| Formula | Symmetry | Theory | Result |
|---|---|---|---|
| MnGeTeO6 | P312 | r2SCAN+U | shear modulus 66.4 GPa; Young's modulus 172 GPa; Poisson ratio 0.29; density 5.71 g/cm³; hydrostatic bulk modulus 128 GPa; universal anisotropy index 0.81 |
| Ca2BeN2 | I4/mmm | hybrid DFT (HSE06) | calculated least direct gap 2.08 eV; calculated band gap with spin-orbit coupling 1.99 eV |
| bismuth indate | R3c | r2SCAN shifted to the HSE06 gap + SOC | onset of direct absorption at 1 per μm 3.99 eV; calculated onset above band gap 0.16 eV; onset of direct absorption at 10 per μm 3.99 eV; direct absorption at 589 nm 0.00 per μm; efficiency of an ideal solar cell 0.5 μm thick by direct absorption 0.0 % |
| NaAgTiCl₆ | P312 | r2SCAN+rVV10 | mean Bader basin volume (Na) 9.5 Å³; mean Bader basin volume (Ag) 19.0 Å³; mean Bader basin volume (Ti) 8.3 Å³; mean Bader basin volume (Cl) 29.7 Å³ |